formula & space group & case & theory & a [Å] & c lattice constant [Å] & avg. dopant–NN distance (3 neighbors) [Å] & relative change in mean atomic volume [%] \\
\hline
HfSeS & P-3m1, no. 164 & As_{Se} defect (site 1 of 2), site fraction 1/16 & r²SCAN+D3(BJ) & 3.682 & 24.22 & 2.655 & -0.355 \\